- ordered Mg0.5Cd0.25Zn0.25O (P3m1): PBEsol ΔEf -1.92 eV per atom